Calculated properties

Q: What does WC give for Nb1 Ni1 Si4 (#22) (remark: doubtful: it includes the strain energy of another functional's geometry)?
A: The energy of formation is -0.17 eV per atom.

Q: What does GGA-PBEsol give for MnZnS2 (Cm) (-0.75% biaxial strain in the (001) plane)?
A: The net moment is 0.00 μB per atom.